PBEsol+SOC gives Na3ClBr2 in #164 (remark: without LO-TO splitting) a highest zone-center phonon frequency of 213 cm⁻¹.
r2SCAN gives Hf2CuSb3 in #115 (remark: without LO-TO splitting) a highest zone-center phonon frequency of 172 cm⁻¹.
PBEsol gives SnCdTeO6 in #149 a volume of 13 Å³ per atom.
PBEsol+DMFT predicts that RuLaNaH6 in #216 has a largest lasting moment of a d shell in the paramagnet of 0.000 μB and a largest instantaneous moment of a d shell of 1.287 μB.